Simulation summary

Within r²SCAN, NbWB (P21/m, no. 11) is found to have a unit-cell parameter a of 3.260 Å, a cell parameter along the b axis of 3.179 Å, a cell parameter along the c axis of 7.657 Å, a density of 12.32 g/cc, an average nearest-neighbor distance ⟨dNN⟩ of 2.260 Å and an avg. distance from W to its 9 NNs of 2.751 Å. the La3Al3Si(010) surface (Imm2, no. 44) (4.4-Å-thick slab) was studied in HSE, where its E_vac − EF equals 3.1 eV. The (100) surface of FrCuO2 (Cmcm) (8.2 Å film) was studied in r2SCAN+D4, where its valence band maximum below the vacuum level equals 3.7 eV. Within GGA-PBEsol, a neutral O interstitial in Ba2ScHfO6 (Fm-3m, no. 225) (30-atom host supercell) is found to have a DOS near EF (about ±0.4 eV) of 0.662 states/eV per atom. Mn3Fe5 (Pmm2, no. 25) was studied in MACE-MPA-0 (machine-learned potential), where its bulk modulus equals 217 GPa. Within r²SCAN, V3W (Fm-3m, no. 225) is found to have a volume of 14 Å³ per atom. Within r2SCAN+rVV10, the Fe2Co3Ge(10-10) surface (P-3m1, no. 164) (10.3-Å-thick slab) (remark: doubtful: it includes the strain energy of another functional's geometry) is found to have a surface energy per unit area of 2.7 J m⁻². Within SevenNet-0+D3(BJ) (machine-learned potential), LaSbO4 (C2/c, no. 15) is found to have a bulk modulus of 126 GPa. Within r²SCAN, P substituting for B (next to 1 B and 2 C) in YB2C (Pbam) (1 in 16) is found to have a DOS near EF (about ±0.4 eV) of 0.211 states/eV per atom. Ba5Bi2O2 (C2/m, no. 12) was studied in r²SCAN, where its volume equals 35 Å³ per atom. Within HSE, the HfTiCu3(100) surface (P4/nmm, no. 129) (6.3-Å-thick slab) (remark: doubtful: the k-mesh, or the interpolation on it, may be too coarse) is found to have an E_vac − EF of 3.7 eV. A neutral In-on-Ga antisite (site 1 of 3) in InGa5P6 (P2) (24-atom cell) was studied in HSE, where its calculated largest gap near EF equals 2.221 eV and its calculated HOMO-LUMO energy gap ΔEHL equals 2.221 eV. Within r²SCAN, Ag4TeO5 (I4/m) is found to have a volume of 14 Å³ per atom. CuAlF6 (R-3) was studied in GGA-PBEsol, where its largest local spin magnetic moment μ_spin equals 1.114 μ_B, its Hill-averaged shear modulus GH equals 50.71 GPa, its Hill Young's modulus EH equals 114.5 GPa, its second-order elastic constant C11 equals 101.8 GPa, its second-order elastic constant C12 equals -7.19 GPa and its second-order elastic constant C13 equals 42.67 GPa. An In dopant on a Sn site in Cs2SrSn2S4 (C2/m, no. 12) (site fraction 1/6) was studied in HSE (remark: doubtful: it includes the strain energy of another functional's geometry), where its substitutional energy equals 0.1 eV. Within HSE06+D3(BJ), a 2D slab of CaPS3 (C2/m, no. 12) (2-layer-thick film) is found to have an electron affinity (EA) of 3.9 eV. Within GGA-PBEsol, the (101) surface of ThCr2Si2-type BaRh2As2 (I4/mmm) (11.5 Å film) is found to have a DOS near EF (about ±0.2 eV) of 0.518 states/eV per atom. the Ra2CaSeO6(110) surface (Fm-3m, no. 225) (5.9-Å-thick slab) was studied in r²SCAN, where its electron affinity (EA) equals 2.7 eV. Within HISS, Cr2Ti3NbN6 (P3m1, no. 156) is found to have a largest local spin magnetic moment μ_spin of 2.608 μ_B. Nb2W2Mo3 (C2/m, no. 12) was studied in PET-OMat-S (machine-learned potential), where its enthalpy of formation equals -0.1 eV per atom. Within GGA-PBEsol, Sc substituting for Zr in ZrTiPd2Cu2In2 (P-4m2) (1 in 4) is found to have a substitutional energy of -0.3 eV. A Ga dopant on a Pt site in Pt2In3 (P-3m1, no. 164) (site fraction 1/12) was studied in GGA-PBEsol, where its DOS near EF (about ±0.4 eV) equals 0.261 states/eV per atom. B substituting for Ge in chalcopyrite ZnGeAs2 (I-42d) (1 in 8) was studied in GGA-PBEsol, where its substitutional energy equals 1.0 eV. The (11-20) surface of Hf2ZrSiC4 (P3m1) (8.7 Å film) was studied in HSE12s (remark: doubtful: it includes the strain energy of another functional's geometry), where its surface energy per unit area equals 1.7 J m⁻². Rh16Al15Sb (Fm-3m, no. 225) was studied in GGA-PBEsol, where its DOS near EF (about ±0.4 eV) equals 0.475 states/eV per atom. the ordered In0.4Al0.6As(010) surface (Cm, no. 8) (6.2-Å-thick slab) was studied in HISS, where its valence band maximum below the vacuum level equals 5.9 eV. A Ti dopant on an As site (6-fold site) in As2Se3 (C2/m, no. 12) (with 8.33% titanium) was studied in HSE (remark: doubtful: a missing or small moment may come from starting with too little spin, or none), where its calculated HOMO-LUMO energy gap ΔEHL equals 0.000 eV. The (10-10) surface of Be3ZnCd2Se3Te3 (P31m) (18.3 Å film) was studied in HSE, where its calculated VBM–CBM gap equals 2.5 eV. Within GGA-PBEsol, a P dopant on a Te site (site 2 of 2) in RbTe (P-62m, no. 189) (site fraction 1/18) (remark: doubtful: the moment doesn't fit the electron count, so bands are partly filled on this k-mesh) is found to have a calculated HOMO-LUMO energy gap ΔEHL of 0.000 eV. The (101) surface of Fe2Pt5Ni3 (P4/mmm) (10.6 Å film) was studied in HSE (remark: doubtful: it includes the strain energy of another functional's geometry), where its surface energy per unit area equals 1.8 J m⁻². In experiments on ZrN (Fm-3m), a = 4.577 Å (fcc). rock-salt ZrN (Fm-3m) was studied in r²SCAN, where its unit-cell parameter a equals 4.588 Å. A neutral P monovacancy in Sr4SbP2 (I-42d, no. 122) (28-atom host supercell) was studied in r2SCAN+D3(BJ)-ATM, where its DOS near EF (about ±0.4 eV) equals 0.451 states/eV per atom.